Computed values

r2SCAN+D3(BJ) gives neutral Te on the Nb site (Te_Nb) in NbTe5 in Cmcm (36-atom cell) a mean outward relaxation of the nearest neighbours around the defect of 0.174 Å and a displacement d_max of the most displaced host atom of 0.285 Å.